DFT results

At the r2SCAN+rVV10 on rescaled r2SCAN geometries level, I trapped at a vacancy of Rh in RhSi (Pnma) (I next to 5 Rh and 5 Si, one Si atom moved from its own site to a site of Rh) (remark: not checked against measurements; the lowest interstitial has a host atom off its site, which may take a high barrier to reach; the small cell strains the interstitial, raising its energy) shows an interstitial I–vacancy binding energy without zero-point correction (positive = attractive) of 2.82 eV and an Eb(I–vacancy) for interstitial I (positive = bound, incl. r²SCAN ZPE) of 2.83 eV.